Q: What does r2SCAN give for the (0001) surface plane of trigonal Al₂CS (space group P3̄m1, #164)?
A: The surface energy per unit area is 0.03 J/m².

Q: What does r2SCAN give for the (121̄) surface plane of monoclinic Ca₂ScTaO₆ (space group P2₁/m, #11)?
A: The surface energy per unit area is 1.35 J/m².

Q: What does LDA give for the (221) surface plane of cubic LiCd₃ (space group Pm3̄m, #221)?
A: The surface energy per unit area is 0.76 J/m².

Q: What does r2SCAN+rVV10 give for the (010) surface of CuHg2CdGaTe5 (space group C2221)?
A: The surface energy per unit area is 0.32 J/m².

Q: What does r2SCAN give for the (101̄1) surface plane of rhombohedral Ni₄AlSi₃ (space group R3, #146) (nonmagnetic calculation)?
A: The surface energy per unit area is 1.28 J/m².

Q: What does r2SCAN give for the (110) surface plane of orthorhombic CsVN₂ (space group Immm, #71)?
A: The surface energy per unit area is 0.16 J/m².

Task: estimate the r2SCAN result for the (001) surface of Ag2Cd2GaAsSe6 (space group Cm).
Answer: surface energy per unit area 0.24 J/m²

Q: What does r2SCAN+rVV10 give for the (021) surface of Tl2PdSe2 (space group Cmc21)?
A: The surface energy per unit area is 0.36 J/m².

Task: estimate the r2SCAN result for the (111) surface plane of cubic WBe₂ (space group Fd3̄m, #227).
Answer: surface energy per unit area 3.31 J/m²

Q: What does r2SCAN+rVV10 give for the (20-21) surface of Sc2BiTe (space group P-6m2)?
A: The surface energy per unit area is 1.01 J/m².

Q: What does r2SCAN give for the (201) surface plane of orthorhombic ZrCoGe (space group Pnma, #62)?
A: The surface energy per unit area is 2.01 J/m².

Task: estimate the r2SCAN result for the (001) surface plane of tetragonal HfTa₂Sb (space group P4₂/mmc, #131).
Answer: surface energy per unit area 1.78 J/m²

Task: estimate the r2SCAN+rVV10 result for the (501) surface of Cd2In6Sn2AsP9 (space group C2).
Answer: surface energy per unit area 0.85 J/m²

Task: estimate the r2SCAN result for the (100) surface plane of orthorhombic Ba₂MoO₅ (space group P2₁2₁2₁, #19).
Answer: surface energy per unit area 0.54 J/m²

Q: What does PBEsol give for the (071) surface plane of orthorhombic Cr₅C₄N (space group Amm2, #38) (nonmagnetic calculation)?
A: The surface energy per unit area is 3.95 J/m².

Q: What does r2SCAN give for the (0001) surface plane of beta-MoSi₂ (space group P6₂22, #180)?
A: The surface energy per unit area is 2.12 J/m².

Q: What does r2SCAN give for the (101) surface plane of tetragonal Sr₂AgHg₂V₃O₁₂ (space group I4₁/acd, #142) (remark: perhaps lowered by a distortion)?
A: The surface energy per unit area is 0.79 J/m².

Q: What does r2SCAN give for the (331) surface plane of cubic LiMgPt₆ (space group Fm3̄m, #225)?
A: The surface energy per unit area is 1.78 J/m².

Q: What does r2SCAN give for the (071) surface plane of orthorhombic V₂Ni₂Ga₂Ge₇ (space group Imm2, #44) (nonmagnetic calculation) (remark: may be polar)?
A: The surface energy per unit area is 1.39 J/m².

Task: estimate the r2SCAN result for the (10-11) surface of C14 SrMg2 (space group P63/mmc).
Answer: surface energy per unit area 0.69 J/m²

Task: estimate the r2SCAN+rVV10 result for the (331) surface of CaHgSi (space group F-43m).
Answer: surface energy per unit area 0.76 J/m²

Q: What does r2SCAN give for the (112̄0) surface plane of phenacite (Be₂SiO₄)?
A: The surface energy per unit area is 1.79 J/m².

Q: What does r2SCAN give for the (210) surface plane of orthorhombic GdAgTi₂O₆ (space group Pmc2₁, #26)?
A: The surface energy per unit area is 1.16 J/m².

Q: What does r2SCAN give for the (101̄2) surface plane of trigonal Mg₂VO₃ (space group P3̄m1, #164)?
A: The surface energy per unit area is 1.21 J/m².